low-cristobalite SiO₂(101) (single-silanol coverage: 4.9 nm⁻²), band of the bend of OH bonded to Ru (one mode per cell) at the reacting site after the step O-Ru(C5H5)* + H2O → O-Ru(OH)* + CpH (earlier: RuCp2 binds at O-H and loses Cp as CpH), cell area 1.6 nm² by DFT-PBEsol (remark: not checked against measurements; the product may have lower forms) -> absolute IR intensity A per cell (E-field perpendicular to the surface) 59 km/mol